crystal, case, method, remark, result
"freestanding (011)-oriented ZrO2 thin film 8 cation layers thick, cut from the ferroelectric orthorhombic Pca2_1 phase", "polarized along c, with F⁻ and H⁺ adsorbed on the positive and negative surfaces respectively, each at a coverage of 1 per 38 Å²", r²SCAN+rVV10, not checked against measurements, "vertical distance from cation layer 1 to cation layer 2, counted from the surface with positive bound charge 1.400 Å; vertical distance from cation layer 2 to cation layer 3, counted from the surface with positive bound charge 1.987 Å; vertical distance from cation layer 3 to cation layer 4, counted from the surface with positive bound charge 1.735 Å; vertical distance from cation layer 4 to cation layer 5, counted from the surface with positive bound charge 1.842 Å; vertical distance from cation layer 5 to cation layer 6, counted from the surface with positive bound charge 1.750 Å; vertical distance from cation layer 6 to cation layer 7, counted from the surface with positive bound charge 1.881 Å"
A15 AlV3, -, rev-vdW-DF2, has imaginary modes, formation energy per atom -0.1 eV/atom
"SiOCH, modeled as methylated amorphous SiO2 with 2.8 Si-CH3 and 1.4 OH per nm²", "bis(ethylcyclopentadienyl)ruthenium adsorbed on a full inhibitor layer of butyl(dimethylamino)dimethylsilane (bound by SiMe2(nBu)(NMe2) + H* → SiC6H15* + C2H7N; 0.7 per nm²), A = 1.45 nm², P = 10 Pa", transition-state theory on optB88-vdW//r²SCAN+rVV10, not checked against measurements; one patch of a glass that a learned potential made; the slab may have a lower form; with estimated vibrations, "log10(equilibrium coverage) of the molecularly adsorbed species at 250 °C, as a fraction of sites and with reactions neglected -6.5"
a-Si3N4 with an areal density of 4.3 per nm² for NH2 and 4.3 per nm² for NH, "trimethylaluminium adsorbed, 1.16 nm² supercell", r²SCAN+rVV10, one patch of a glass that a learned potential made; the slab has a lower form, "adsorption-induced dipole moment per cell, positive if its positive end points away from the surface -0.60 e Å; zero-point correction to the adsorption energy, ΔE_ZPE 0.12 eV; harmonic-limit adsorption entropy at 250 °C, 1 bar -205 J/(mol K)"